{"compound": "benzene adsorbed on α-cristobalite SiO2(101) with 4.9 single silanols per nm²", "system": "0.61 intact molecules per nm²", "method": "rev-vdW-DF2//r2SCAN+rVV10", "remark": "the same calculation in r2SCAN+rVV10 missed its lab check", "adsorption energy E_ads (negative = exothermic) [eV]": -0.47}
{"compound": "half-OH, half-H terminated Si(100)-(2×1) surface (one of each per dimer, every OH on the same side of the row)", "system": "etch step (*Si)2(*SiH)Si(OH) + HF(g) + H2O(g) → (*Si)2SiF(OH) + *SiH2 + H2O(g) (HF breaking the Si-Si dimer bond, with H2O as the proton's relay), cell area 1.18 nm²", "method": "r2SCAN+rVV10", "ZPE correction to the coadsorption energy of the two reactant molecules before reaction [eV]": 0.20, "zero-point contribution to the reaction energy with reactants and products both at infinite separation [eV]": 0.03}
{"compound": "α-Al₂O₃", "space_group": "R3̄c", "system": "Ir incorporated on the Al sublattice (IrAl), most stable configuration of each charge state", "method": "HSE06", "remark": "not checked against measurements", "Ω_rel for q = +2 with EF at the valence-band maximum [Å³]": 8.0, "relaxation volume of the defect with charge +2, electron chemical potential at the CBM [Å³]": 24.4}
{"compound": "amorphous InGaZnO4 of low density (5.24 g/cm³)", "system": "Zn atom (bonded to 4 O; 2.61 Å from the defect) at an O vacancy (charge 0; the missing O was bonded to 1 In, 1 Ga and 1 Zn; nearest metals Zn at 1.6 Å, Ga at 1.8 Å, In at 2.5 Å, Zn at 2.6 Å and In at 3.1 Å)", "method": "r2SCAN", "remark": "such values missed their lab check; a learned potential made the glass", "zinc-67 quadrupolar coupling C_Q [MHz]": 9.0, "asymmetry parameter of the nuclear quadrupole interaction": 0.22}